Calculated properties

According to DD-r2SCAN + one-dimensional multiphonon theory with HSE06 coupling, B on C's site next to a vacancy of Si in 4H-SiC [P63mc] (on the hexagonal site of Si and the quasi-cubic site of C, net spin 1 μB at charge 0 and 2 μB at charge -1, in a metastable form at charge 0) (remark: the same atoms are lower as another defect; may be a broken-symmetry spin state; from an extrapolated curve; other routes probably dominate; such values missed their lab check badly, and real capture can be far faster) has a direct nonradiative multiphonon hole capture cross section at T = 300 K, initial charge state -1 of 4.5e-18 cm².